We ran B3LYP-D4/C-PCM with no outer waters on aqueous HF (singlet) and found that its F-H bond length of the most positive H is 0.936 Å and its zero-point energy is 23.4 kJ/mol.

When aqueous [VOF2(HF)2(H2O)]⁺ (distorted octahedral, singlet) is calculated with B3LYP-D4/C-PCM with no outer waters, the F-H bond length of the most positive H is 0.947 Å, the zero-point energy is 145.6 kJ/mol and the coordination number of V is 6.